First-principles data

DD-r²SCAN predicts that a vacancy–B defect pair (VSi–BSi) in elemental silicon (total magnetic moment 0 μB for q = +1 and 1 μB for q = 0) (remark: such values missed their lab check) has a Franck–Condon relaxation energy in charge state +1 after a vertical transition from charge state 0 of 0.16 eV, a Huang–Rhys factor for lattice relaxation after the charge-state change 0 → +1, evaluated in charge state +1 of 12, an accepting-mode phonon energy ħΩ for charge state +1, along the +1/0 configuration coordinate of 13 meV, a Franck–Condon relaxation energy in charge state 0 after a vertical transition from charge state +1 of 0.14 eV, a Huang–Rhys factor for lattice relaxation after the charge-state change +1 → 0, evaluated in charge state 0 of 11 and an accepting-mode phonon energy ħΩ for charge state 0, along the +1/0 configuration coordinate of 12 meV. hybrid DFT (HSE06) predicts that a Hf-site vacancy (VHf) in ferroelectric orthorhombic hafnium(IV) oxide (total magnetic moment 0 μB for q = 0 and 1 μB for q = -1) (remark: the same atoms are lower as another defect; a lower electronic state was found; such values missed their lab check) has a Franck–Condon relaxation energy in charge state 0 after a vertical transition from charge state -1 of 2.41 eV and a Franck–Condon relaxation energy in charge state -1 after a vertical transition from charge state 0 of 4.17 eV. DFT (r2SCAN) predicts that interstitial B in zinc-blende SiGe (F-43m) (an ordered alloy, net spin 0 μB at charge +1 and 1 μB at charge 0, in a metastable form at charge 0) (remark: one charge is never the lowest (negative U); such values missed their lab check) has a Franck–Condon relaxation energy in charge state +1 after a vertical transition from charge state 0 of 0.18 eV, a Huang–Rhys factor for lattice relaxation after the charge-state change 0 → +1, evaluated in charge state +1 of 8.5, an accepting-mode phonon energy ħΩ for charge state +1, along the +1/0 configuration coordinate of 21 meV, a Franck–Condon relaxation energy in charge state 0 after a vertical transition from charge state +1 of 0.06 eV, a Huang–Rhys factor for lattice relaxation after the charge-state change +1 → 0, evaluated in charge state 0 of 3.7 and an accepting-mode phonon energy ħΩ for charge state 0, along the +1/0 configuration coordinate of 16 meV. HISS gives a N-site vacancy (VN) in β-trisilicon tetranitride (on N bonded to 3 Si at 1.73 Å on average, magnetization 0 μB per cell at charge +1 and 1 μB per cell at charge 0) (remark: such values missed their lab check) a Franck–Condon relaxation energy in charge state +1 after a vertical transition from charge state 0 of 1.09 eV, a Huang–Rhys factor for lattice relaxation after the charge-state change 0 → +1, evaluated in charge state +1 of 27, an accepting-mode phonon energy ħΩ for charge state +1, along the +1/0 configuration coordinate of 36 meV, a Franck–Condon relaxation energy in charge state 0 after a vertical transition from charge state +1 of 1.24 eV, a Huang–Rhys factor for lattice relaxation after the charge-state change +1 → 0, evaluated in charge state 0 of 26 and an accepting-mode phonon energy ħΩ for charge state 0, along the +1/0 configuration coordinate of 42 meV. HISS gives interstitial W in 4H-SiC (P63mc) (net spin 1 μB at charge +3 and 0 μB at charge +2) (remark: such values missed their lab check) a Franck–Condon relaxation energy in charge state +3 after a vertical transition from charge state +2 of 0.42 eV, a Huang–Rhys factor for lattice relaxation after the charge-state change +2 → +3, evaluated in charge state +3 of 12, an accepting-mode phonon energy ħΩ for charge state +3, along the +3/+2 configuration coordinate of 29 meV, a Franck–Condon relaxation energy in charge state +2 after a vertical transition from charge state +3 of 0.46 eV, a Huang–Rhys factor for lattice relaxation after the charge-state change +3 → +2, evaluated in charge state +2 of 13 and an accepting-mode phonon energy ħΩ for charge state +2, along the +3/+2 configuration coordinate of 30 meV. DD-r²SCAN gives a vacancy–Sn defect pair (VO–SnGa) in indium gallium zinc oxide (P2/m) (ordered-cation cell, O site, neighbours 1 Ga + 3 In, d_avg = 2.15 Å, M = 0 μB (q = +3), M = 1 μB (q = +2), metastable at q = +2) (remark: one charge is never the lowest (negative U); the pair isn't bound at some charges; such values missed their lab check) a Franck–Condon relaxation energy in charge state +3 after a vertical transition from charge state +2 of 1.59 eV. hybrid DFT (HSE06) predicts that an interstitial Pt atom (Ptᵢ) in quartz (silicon(IV) oxide) (P3₂21) (total magnetic moment 0 μB for q = 0 and 1 μB for q = -1) (remark: one charge is never the lowest (negative U); from an extrapolated curve; such values missed their lab check) has a Franck–Condon relaxation energy in charge state -1 after a vertical transition from charge state 0 of 2.13 eV. HISS gives a Ga-on-N antisite (GaN) in gallium mononitride (total spin moment of 1 μB in the +3 charge state and 2 μB in the +2 charge state, with a metastable structure in the +2 charge state) (remark: one charge is never the lowest (negative U); such values missed their lab check) a Franck–Condon relaxation energy in charge state +3 after a vertical transition from charge state +2 of 0.98 eV and a Franck–Condon relaxation energy in charge state +2 after a vertical transition from charge state +3 of 1.58 eV. hybrid DFT (HSE06) predicts that Si replacing Zr (SiZr) in monoclinic zirconium(IV) oxide (P2₁/c) (total spin moment of 0 μB in the 0 charge state and 1 μB in the -1 charge state, with a metastable structure in the 0 charge state) (remark: from an extrapolated curve; such values missed their lab check) has a Franck–Condon relaxation energy in charge state -1 after a vertical transition from charge state 0 of 1.75 eV and a Huang–Rhys factor for lattice relaxation after the charge-state change 0 → -1, evaluated in charge state -1 of 61.